Computed values

With ωB97M-V//ωB97X-D3(BJ), we obtain for the product complex of the gas-phase protolysis RhF6 + (CH3)3CNH2 → Rh((CH3)3CNH)F5 + HF (quartet) (remark: not checked against measurements) an enthalpy at 298 K with respect to the infinitely separated reactants of -278.4 kJ mol⁻¹. Calculations on the reactant complex of the gas-phase insertion RuF5 + SiCl2 → Ru(SiCl2F)F4 (quartet) with r2SCAN-D4//ωB97X-D3(BJ) (remark: not checked against measurements) yield an enthalpy at 298 K with respect to the infinitely separated reactants of -163.5 kJ mol⁻¹. With r2SCAN-D4//ωB97X-D3(BJ), we obtain for the gas-phase CrO2Cl2 + CH3 abstraction product complex before separation into CrO2Cl and CH3Cl (total electron spin 1/2) (remark: not checked against measurements) an enthalpy at 298 K with respect to the infinitely separated reactants of -93.8 kJ mol⁻¹. Calculations on the post-reaction complex of the gas-phase protolysis TiH2Br2 + H2 → TiH3Br + HBr (singlet state) with PBE0-D3(BJ)//ωB97X-D3(BJ) (remark: not checked against measurements) yield an enthalpy at 298 K with respect to the infinitely separated reactants of 163.4 kJ mol⁻¹. With r2SCAN-D4//ωB97X-D3(BJ), we obtain for the reactant complex (RC) for the ligand-exchange reaction AlH(C2H5)(CH3) + Zn(C2H5)2 → AlH(C2H5)2 + Zn(C2H5)(CH3) in the gas phase (singlet state) (remark: not checked against measurements) an enthalpy at 298 K with respect to the infinitely separated reactants of -100.9 kJ mol⁻¹. Calculations on the reactant complex of the gas-phase abstraction Si(CH3)3(N(CH3)2) + Cl → Si(CH2)(CH3)2(N(CH3)2) + HCl (total electron spin 1/2) with ωB97M-V//ωB97X-D3(BJ) (remark: not checked against measurements) yield an enthalpy at 298 K with respect to the infinitely separated reactants of -96.3 kJ mol⁻¹. With ωB97M-V//ωB97X-D3(BJ), we obtain for the reactant complex (RC) for the ligand-exchange reaction GaH2(C2H5) + AlH3 → GaH3 + AlH2(C2H5) in the gas phase (singlet state) (remark: not checked against measurements) an enthalpy at 298 K with respect to the infinitely separated reactants of -122.9 kJ mol⁻¹. Calculations on the reactant complex of the gas-phase protolysis SnCl2 + (CH3)2NNH2 → Sn(CH3N(CH3)NH)Cl + HCl (singlet) with r2SCAN-D4//ωB97X-D3(BJ) (remark: not checked against measurements) yield an enthalpy at 298 K with respect to the infinitely separated reactants of -118.1 kJ mol⁻¹. With PW6B95-D3(BJ)//ωB97X-D3(BJ), we obtain for the reactant complex of the gas-phase ligand exchange Ta(CH3)F4 + Al(CH3)3 → Ta(CH3)2F3 + Al(CH3)2F (singlet) (remark: not checked against measurements) an enthalpy at 298 K with respect to the infinitely separated reactants of -44.5 kJ mol⁻¹. With ωB97M-V//ωB97X-D3(BJ), we obtain for the reactant complex of the gas-phase ligand exchange PtH2(CH3)Cp + AlH3 → PtH3Cp + AlH2(CH3) (singlet state) (remark: not checked against measurements) an enthalpy at 298 K with respect to the infinitely separated reactants of -51.1 kJ mol⁻¹. With r2SCAN-D4//ωB97X-D3(BJ), we obtain for an intermediate of the gas-phase ligand exchange PtH2(CH3)Cp + AlH3 → PtH3Cp + AlH2(CH3) (2S+1 = 1, both reactant-side and product-side bonds present) (remark: not checked against measurements) an enthalpy at 298 K with respect to the infinitely separated reactants of -47.8 kJ mol⁻¹. With PW6B95-D3(BJ)//ωB97X-D3(BJ), we obtain for the product complex of the gas-phase ligand exchange NiHCl + AlH3 → NiH2 + AlH2Cl (triplet) (remark: not checked against measurements) an enthalpy at 298 K with respect to the infinitely separated reactants of -170.8 kJ mol⁻¹. Calculations on the reactant complex of the gas-phase oxidative addition Ru(CH3)Cp(CO) + H2O → RuH(CH3)Cp(OH)(CO) (singlet state) with r2SCAN-D4//ωB97X-D3(BJ) (remark: not checked against measurements) yield an enthalpy at 298 K with respect to the infinitely separated reactants of -65.0 kJ mol⁻¹. With ωB97M-V//ωB97X-D3(BJ), we obtain for an intermediate of the gas-phase ligand exchange VOCl3 + Al(N(CH3)2)3 → VO(N(CH3)2)Cl2 + Al(N(CH3)2)2Cl (2S+1 = 1, both reactant-side and product-side bonds present) (remark: not checked against measurements) an enthalpy at 298 K with respect to the infinitely separated reactants of -130.9 kJ mol⁻¹. Calculations on the product complex of the gas-phase protolysis Sc(Me-amd)Cp2 + HCOOH → Sc(HCOO)Cp2 + HMe-amd (singlet; HMe-amd: N,N'-dimethylacetamidine, Me-amd: N,N'-dimethylacetamidinate) with PBE0-D3(BJ)//ωB97X-D3(BJ) (remark: not checked against measurements) yield an enthalpy at 298 K with respect to the infinitely separated reactants of -115.0 kJ mol⁻¹. With PW6B95-D3(BJ)//ωB97X-D3(BJ), we obtain for the product complex of the gas-phase ligand exchange MoF6 + Ga(CH3)3 → Mo(CH3)F5 + Ga(CH3)2F (singlet) (remark: not checked against measurements) an enthalpy at 298 K with respect to the infinitely separated reactants of -122.7 kJ mol⁻¹. With PBE0-D3(BJ)//ωB97X-D3(BJ), we obtain for the reactant complex of the gas-phase reaction Al(CH3CH(CH3)O)(CH3)2 + SiF(OSiH3)3 → Al(CH3CH(CH3)O)(CH3)F + Si(CH3)(OSiH3)3 (singlet; second reactant: a molecular model of a fluoride; surface modeled: silica) (remark: not checked against measurements) an enthalpy at 298 K with respect to the infinitely separated reactants of -98.0 kJ mol⁻¹. Calculations on the reactant complex of the gas-phase oxidative addition Rh(C2H4)Cp + H2S → RhH(C2H4)Cp(SH) (singlet state) with PBE0-D3(BJ)//ωB97X-D3(BJ) (remark: not checked against measurements) yield an enthalpy at 298 K with respect to the infinitely separated reactants of -114.1 kJ mol⁻¹. Calculations on an intermediate in the gas-phase formation of Mo(CH3)Br3 and Al(CH3)2Br from MoBr4 and Al(CH3)3 via ligand exchange (triplet state, old and new bonds both present) with PBE0-D3(BJ)//ωB97X-D3(BJ) (ωB97X-V for some structures) (remark: not checked against measurements) yield an enthalpy at 298 K with respect to the infinitely separated reactants of -76.7 kJ mol⁻¹. With ωB97M-V//ωB97X-D3(BJ), we obtain for an intermediate in the gas-phase protonolysis reaction SiCl(NH2)3 + NH3 → Si(NH2)4 + HCl (singlet PES, new Si–N bond alongside the initial H–N bond, without any other reacting bonds) (remark: not checked against measurements) an enthalpy at 298 K with respect to the infinitely separated reactants of 6.5 kJ mol⁻¹. Calculations on the reactant complex of the gas-phase oxidative addition Ru(cod)(CO)2 + HCl → RuH(cod)Cl(CO)2 (singlet; cod: 1,5-cyclooctadiene) with r2SCAN-D4//ωB97X-D3(BJ) (remark: not checked against measurements) yield an enthalpy at 298 K with respect to the infinitely separated reactants of -38.0 kJ mol⁻¹. With PBE0-D3(BJ)//ωB97X-D3(BJ), we obtain for the product complex of the gas-phase abstraction RhCl3 + GeH3 → RhCl2 + GeH3Cl (doublet) (remark: not checked against measurements; a ground state's spin is unsure) an enthalpy at 298 K with respect to the infinitely separated reactants of -272.8 kJ mol⁻¹. Calculations on the reactant complex (RC) for the ligand-exchange reaction ScHBr2 + BH3 → ScH2Br + BH2Br in the gas phase (singlet state) with PBE0-D3(BJ)//ωB97X-D3(BJ) (remark: not checked against measurements) yield an enthalpy at 298 K with respect to the infinitely separated reactants of -255.0 kJ mol⁻¹. Calculations on the reactant-side complex along the gas-phase abstraction path from IrH(PF3)4 + CH3 to Ir(PF3)4 + CH4 (total electron spin 1/2) with r2SCAN-D4//ωB97X-D3(BJ) (remark: not checked against measurements; strong spin-orbit coupling is left out) yield an enthalpy at 298 K with respect to the infinitely separated reactants of -3.9 kJ mol⁻¹. With PW6B95-D3(BJ)//ωB97X-D3(BJ), we obtain for the product complex of the gas-phase protolysis Rh(EtCp)(CO)2 + CH3OH → Rh(CH3O)(CO)2 + EtCpH (singlet; EtCpH: 1-ethylcyclopentadiene) (remark: not checked against measurements) an enthalpy at 298 K with respect to the infinitely separated reactants of 77.1 kJ mol⁻¹. Calculations on the product complex of the gas-phase abstraction Co(acac)2 + OH → Co(CH3C(O)CHC(CH2)O)(acac) + H2O (quintet; acac: acetylacetonate) with r2SCAN-D4//ωB97X-D3(BJ) (remark: not checked against measurements) yield an enthalpy at 298 K with respect to the infinitely separated reactants of -137.5 kJ mol⁻¹. With PW6B95-D3(BJ)//ωB97X-D3(BJ), we obtain for the product complex of the gas-phase abstraction CoCl2 + SiCl3 → CoCl + SiCl4 (triplet) (remark: not checked against measurements) an enthalpy at 298 K with respect to the infinitely separated reactants of -137.9 kJ mol⁻¹. Calculations on the product complex of the gas-phase protolysis YCp3 + HCl → YCp2Cl + CpH (singlet state) with PW6B95-D3(BJ)//ωB97X-D3(BJ) (remark: not checked against measurements) yield an enthalpy at 298 K with respect to the infinitely separated reactants of -99.9 kJ mol⁻¹. With PW6B95-D3(BJ)//ωB97X-D3(BJ), we obtain for the product complex of the gas-phase abstraction RhH(CO)4 + O → Rh(CO)4 + OH (triplet) (remark: not checked against measurements) an enthalpy at 298 K with respect to the infinitely separated reactants of -230.7 kJ mol⁻¹. With PW6B95-D3(BJ)//ωB97X-D3(BJ), we obtain for the gas-phase WCl6 + GeH3 abstraction product complex before separation into WCl5 and GeH3Cl (total electron spin 1/2) (remark: not checked against measurements; strong spin-orbit coupling is left out) an enthalpy at 298 K with respect to the infinitely separated reactants of -217.4 kJ mol⁻¹. With r2SCAN-D4//ωB97X-D3(BJ), we obtain for the reactant complex of the gas-phase protonolysis Cu(acac)2 + CH3CH(CH3)OH → Cu(CH3CH(CH3)O)(acac) + Hacac (doublet; Hacac: acetylacetone (enol), acac: acetylacetonate) (remark: not checked against measurements) an enthalpy at 298 K with respect to the infinitely separated reactants of -36.8 kJ mol⁻¹. Calculations on an intermediate of the gas-phase ligand exchange Mo((CH3)3CN)2Cl2 + AlH3 → MoH((CH3)3CN)2Cl + AlH2Cl (2S+1 = 1, both reactant-side and product-side bonds present) with PW6B95-D3(BJ)//ωB97X-D3(BJ) (remark: not checked against measurements) yield an enthalpy at 298 K with respect to the infinitely separated reactants of -128.3 kJ mol⁻¹.